DFT results

According to HSE06 on r²SCAN geometries, an H atom (neighbours In at 1.80 Å (which has 5 O), In at 1.92 Å (5 O); nearest O at 2.48 and 2.51 Å) at interstitial H (charge -1; as H on metal; nearest metals In at 1.8 Å, In at 1.9 Å, Ga at 2.8 Å, Ga at 3.2 Å and In at 3.5 Å) in amorphous ternary oxide containing indium and gallium in a mole ratio of 3 to 1 (remark: such values missed their lab check, which had only other elements; a learned potential made the glass; usually not the lowest form at this charge) has a NQCC C_Q for ²H of 0.066 MHz and a quadrupolar asymmetry of 0.24.
According to transition-state theory on r²SCAN+rVV10, the reaction Hf(NO3)4 → HfN4O12* (with its ring open) at a full inhibitor layer of butanethiol (bound by BuSH → C4H9* + S* + ½ H2; 2.7 per nm²), less one molecule per cell, on bare tungsten(110) (A = 1.48 nm², P = 10 Pa) (remark: not checked against measurements; a higher saddle may lie on the way; an upper limit; with estimated vibrations) has a log10 of the reactive sticking coefficient at 250 °C of 0.0.
According to optB88-vdW//rev-vdW-DF2, the reaction Rh(C2H4)2(Cp)* + H* → Rh(C2H4)2* + CpH* on Rh(111) (remark: the same calculation in rev-vdW-DF2 missed its lab check; only an estimate, as no saddle converged) has an activation energy Ea (reference: reactants adsorbed separately) of 0.87 eV.
According to ωB97X-D3(BJ), gaseous BHFCl⁺ (doublet, cation of: chlorofluoroborane) has a Hirshfeld charge of the boron atom of 0.45 e, a Hirshfeld charge of the hydrogen atom of 0.14 e, a Hirshfeld charge of the fluorine atom of 0.00 e, a Hirshfeld charge of the chlorine atom of 0.41 e, a Hirshfeld atomic spin population of boron of 0.15 and a Hirshfeld atomic spin population of hydrogen of 0.24.
At the ωB97M-V//r²SCAN+rVV10 level, TaCl5/chlorinated rutile-TiO2(110) (Cl_t 2.6 nm⁻², Cl_br 2.6 nm⁻²) (undissociated, 0.87 molecules/nm²) (remark: not checked against measurements; depends on the slab's thickness) shows a ΔE_ads (negative means binding) of -1.16 eV.
At the RPBE-D3//r²SCAN+rVV10 level, WF6 adsorbed on the amorphous InGaZnO4 surface carrying 6.9 OH per square nanometre (undissociated, 0.86 molecules/nm²) (remark: not checked against measurements; one small patch, and a learned potential made the glass; the surface is metastable, as it has a lower form; a bond of the surface opens) shows a ΔE_ads (negative means binding) of -1.35 eV.
According to ωB97M-V//ωB97X-D3(BJ), the gas-phase fragmentation [Bi(SH)2]⁺ → [Bi(SH)]⁺ + SH (remark: not checked against measurements) has a reaction energy for dissociation at 0 K of 2.42 eV.
According to PBE0-D3(BJ) on r²SCAN+rVV10 geometries, the reaction Si-H + HBr → Si-Br + H2 of one molecule with one Si-H bond in hydrogenated amorphous silicon carbonitride (SiCN:H) with 39% H (modelled as Si36N22C28H54) (at one 1.49 Å bond picked as typical, with the attacked Si bonded to 2 H and 2 C, and the leaving H to 1 Si) (remark: not checked against measurements; the glass is a bond-switching model) has a ΔE(free molecule + empty glass → pre-reaction complex) of -0.44 eV.
At the r²SCAN+rVV10 level, the reaction Si-O + HCl → Si-Cl + H-O of one molecule with one Si-O bond in amorphous silicon oxycarbide with 9% C and no H (modelled as Si42C10O64) (at one 1.67 Å bond picked as typical, with the attacked Si bonded to 3 O and 1 C, and the leaving O to 2 Si at an angle of 131° to the bond) (remark: this method missed its lab check on reaction energies; the glass is a bond-switching model) shows a ΔrE relative to the infinitely separated molecule and glass, negative if exoergic of 0.45 eV.
At the RPBE on rescaled PBEsol geometries level, the [1-11] step on the (110) surface of tantalum metal (Ta) (space group Im-3m) (unreconstructed, monatomic height) (remark: the same calculation in r2SCAN+rVV10 missed its lab check) shows a step energy anisotropy β(this step)/β(step ∥ [001]) of 1.38 and an isolated-ledge energy per unit length extrapolated from vicinal surfaces with 6.7–14.7 Å wide terraces of 154.4 meV/Å.
According to PBEsol, AlN (space group P63mc) (wurtzite structure, in tension along [10-10], other stresses relaxed) has a true tensile stress at 13.8% strain of 36.4 GPa and a true tensile stress at 14.4% strain of 36.5 GPa.
At the r²SCAN+rVV10 level, gadolinium-doped wurtzite GaN (8.33% of cation sites) ((0001) epitaxial film, +1% biaxial strain, alloy modeled by one Ga44Gd4N48 SQS, polarization reversal of 48 formula units along the lowest path found without constraints) (remark: not checked against measurements) shows a ΔEsw (switching barrier) of 95.2 meV per formula unit.
According to r²SCAN+rVV10//rev-vdW-DF2, CH2NH2* dissociation into CH2* and NH2* on Cu(111) (remark: not checked against measurements) has a ΔE_rxn (species adsorbed separately) of 0.31 eV.
At the ωB97M-V//ωB97X-D3(BJ) level, anion dissociation (RuOF2⁻ → RuOF + F⁻, gas phase) (remark: not checked against measurements; a ground state's spin is unsure) shows a reaction energy for dissociation at 0 K of 3.44 eV.
At the ωB97M-V//ωB97X-D3(BJ) level, the gas-phase dissociative ionization e⁻ + WCl5(SH) → WCl5⁺ + SH + 2 e⁻ (remark: not checked against measurements) shows a reaction threshold energy from thermochemistry at 0 K of 9.94 eV.
According to harmonic transition-state theory on rev-vdW-DF2, CH3NH(ads) → CH3N(ads) + H(ads) on Al-terminated RuAl(100) (remark: this method missed its lab check on barriers) has a log₁₀ of the forward rate constant kf (s⁻¹) at 200 °C of 1.0, a log₁₀ of the forward rate constant kf (s⁻¹) at 300 °C of 3.3, a log₁₀ of the forward rate constant kf (s⁻¹) at 400 °C of 4.9 and a log₁₀(k_−1/s⁻¹), reverse step, per site with θ = 1 for each reacting adsorbate, T = 300 °C of 7.2.
At the r²SCAN+SOC + Boltzmann transport with a constant mean free path level, tin triphosphide (SnP3) (space group R-3m) (cell and coordinates from the r²SCAN meta-GGA) (remark: not checked against measurements) shows a three-axis average of the transverse orbital MR at a field-mean free path product of 100 T nm of 0.51 %, a three-axis average of the transverse orbital MR at a field-mean free path product of 1000 T nm of 21 %, a three-axis-averaged longitudinal orbital magnetoresistance at Bλ = 100 T·nm of 0.30 % and a three-axis-averaged longitudinal orbital magnetoresistance at Bλ = 1000 T·nm of 15 %.
At the r2SCAN level, a Ga atom (neighbours O at 1.94, 1.96, 2.00, 2.03, 2.07 and 2.12 Å; nearest metal Zn at 2.99 Å; 3.47 Å from the defect) at interstitial H (charge 0; as H on metal; nearest metals Zn at 1.7 Å, Zn at 2.6 Å, Ga at 2.9 Å, Ga at 3.2 Å and Zn at 3.3 Å) in a-In–Ga–Zn–O with cation ratio In:Ga:Zn = 1:2:1 (remark: a learned potential made the glass; the structure isn't a minimum in HSE06; this form is never the stable one in HSE06) shows a spin-up minus spin-down s-electron count in the atomic PAW sphere of -0.001 electrons, a p-electron spin moment of the atom within its PAW sphere of -0.001 electrons and a d spin density integrated over the atom's PAW sphere of 0.001 electrons.
According to r2SCAN, InAu2Y2 (space group P4/mbm) (cell and coordinates from the r²SCAN meta-GGA) has an areal ballistic conductance for transport normal to the (001) plane of 0.626 ×10¹⁵ S/m², an areal ballistic conductance for transport normal to the (100) plane of 0.334 ×10¹⁵ S/m², an areal ballistic conductance for transport normal to the (110) plane of 0.322 ×10¹⁵ S/m², an areal ballistic conductance for transport normal to the (101) plane of 0.613 ×10¹⁵ S/m² and an areal ballistic conductance for transport normal to the (111) plane of 0.592 ×10¹⁵ S/m².
At the CCSD(T)//ωB97X-D3(BJ) level, the gas-phase dissociative electron attachment e⁻ + NEtMe2 → CH2NMe2⁻ + CH3 (parent molecule: ethyldimethylamine) (remark: not checked against measurements) shows a reaction threshold energy from thermochemistry at 0 K of 3.64 eV.
At the LAK ΔSCF on r²SCAN geometries level, an N atom (bonded to 5 Ti at 2.00 to 2.15 Å; 2.1 Å from the defect's centre; 1.1 Å into the electrode from the electrode's outer plane that the polarization points towards) (the lower in binding energy of 2 such) at a Ti vacancy (in the electrode's outer plane that the polarization points towards) in a stack of TiN(111)/Hf0.5Zr0.5O2 (orthorhombic)/TiN(111) + 5.6 O/nm² (remark: atoms' shifts narrowly missed their lab check; one small model of the interface; the oxide has a head-to-head domain wall) shows a defect-induced shift in the N 1s binding energy of the same atom of -0.69 eV.
At the PBEsol + Boltzmann transport with a constant mean free path level, AlMgSi (space group Pnma) (geometry optimized at the r²SCAN level, axis convention b < a < c) (remark: not checked against measurements) shows a three-axis average of the transverse orbital MR at a field-mean free path product of 100 T nm of 3.2 %, a three-axis average of the transverse orbital MR at a field-mean free path product of 1000 T nm of 65 %, a three-axis-averaged longitudinal orbital magnetoresistance at Bλ = 100 T·nm of 1.6 % and a three-axis-averaged longitudinal orbital magnetoresistance at Bλ = 1000 T·nm of 29 %.
At the rev-vdW-DF2 level, Rh_Ti in TiSi2(111) (C54 phase, Si-terminated, site depth 1.8 Å) (lattice parameters a < b < c) (remark: the clean surface is partly reconstructed) shows a Rh height above the topmost atoms of the clean surface of -2.17 Å, an off-centre displacement of the rhodium atom of 0.41 Å, a distance between Rh and the closest Si atom of 2.42 Å, a Rh Bader charge of -0.85 e and a maximum displacement of the host atoms of 0.28 Å.
At the ωB97M-V//ωB97X-D3(BJ) level, gaseous GeF3(OH) (name: trifluoro(hydroxy)germane) shows an O 2p component of the MO emptied upon vertical ionization of 90 %, a F 2p component of the MO emptied upon vertical ionization of 8 % and a root-mean-square orbital radius r_rms of the electron removed by vertical ionization of 1.1 Å.
At the HSE06 level, the point defect P_O in disilicon dinitride oxide (Si2ON2) (space group Cmc21) (remark: not checked against measurements) shows an E_ZPL (electron capture, initial charge 0) of 3.63 eV, a Franck–Condon relaxation energy on electron trapping by the 0 charge state of 0.88 eV, an avg. phonon energy (e⁻ capture at q = 0) of 76 meV, a lower bound on the electron–phonon coupling strength (Huang–Rhys S) for electron capture at defect charge 0 of 11.6, a classical energy barrier to non-radiative electron capture by the defect in charge state 0 of 2.14 eV and an Eem (radiative e⁻ capture, initial charge 0) of 2.75 eV.
At the PBEsol + Boltzmann transport with a constant relaxation time level, In2AgNa3 (space group Fd-3m) (cell and coordinates from the r²SCAN meta-GGA) (remark: the same calculation in r2SCAN missed its lab check on Hall coefficients for a constant mean free path; may not be converged) shows an ordinary Hall effect (OHE) coefficient at 295 K (weak field, negative for electrons) of 10.6 ×10⁻¹⁰ m³/C.
According to rev-vdW-DF2, HCHO adsorbed on N/Ti-terminated TiN(100) (remark: this method missed its lab check on binding energies) has a Gibbs adsorption energy within the harmonic approximation at 200 °C and 10 Pa of 0.00 eV, a Gibbs adsorption energy within the harmonic approximation at 300 °C and 10 Pa of 0.26 eV and a Gibbs adsorption energy within the harmonic approximation at 400 °C and 10 Pa of 0.51 eV.
According to r²SCAN with HSE06 band edges, the point defect La_Ta in B-tantalum(V) oxide (space group C2/c) (remark: less sure for a partly filled d or f shell; the carriers may be the host's own; a charge may not be stable; the host's gap is unsure) has a (+4/+2) charge transition level above the VBM of 0.61 eV and a (+4/+2) charge transition level below the CBM of 4.13 eV.
According to one-shot HSE06 on r²SCAN+rVV10 orbitals and geometries, a substrate-free Hf0.5Zr0.5O2 film 8 cation layers thick, cut parallel to the (-111) plane of the monoclinic P21/c crystal (Hf and Zr alternating from plane to plane, clean and uncapped) (remark: not checked against measurements) has a surface energy per unit area (mean of both faces) of 1.08 J/m^2 and an energy with respect to the bulk monoclinic (P21/c) phase of 185.3 meV per cation.
At the HSE06 level, interstitial H near the interface of pseudomorphic Si0.5Ge0.5 on Si(001) (0.0 Å into the Si from interface 1, bonded to 1 Ge + 1 Si at charge +1, bonded to 1 Si at charge -1) (remark: one site in one model; this method missed its lab check) shows a spacing of the (q/q−1) and (q+1/q) charge transition levels, U_eff = ε(q/q−1) − ε(q+1/q), at q = 0 of -0.48 eV.
According to r2SCAN, the point defect Ta_Hf in baddeleyite-type hafnium dioxide (total magnetic moment 1 μB for q = 0 and 2 μB for q = -1) (remark: the host also self-traps holes; such values missed their lab check) has a full width at half maximum of the emission band at 0 K for hole capture at charge -1 of 0.49 eV.
At the rev-vdW-DF2 level, solid Nb(C5H4tBu)2Cl2 (molecular crystal, space group P212121, 4 formula units per primitive cell) (remark: this method missed its lab check on differences between like compounds; this functional's sublimation energies depend on the pseudopotentials) shows a vibrationless sublimation energy Δ_subE at 0 K of 158.1 kJ mol⁻¹, a heat of sublimation at 298 K (approximated as static energy − 2RT) of 153.2 kJ mol⁻¹, an intermolecular cohesive energy (molecules fixed in their crystal conformation) of 163.4 kJ mol⁻¹ and an energy of the gas-phase optimised molecule relative to the isolated molecule in its crystal conformation of -5.3 kJ mol⁻¹.